Calculated properties

1. Cu4CdMgSi2Se8 (space group Pm, monoclinic): MS2 (remark: doubtful: it includes the strain energy of another functional's geometry) mixing enthalpy with respect to Pmn21 MgCu2SiSe4 and Pmn21 CdCu2SiSe4 0.084 meV per atom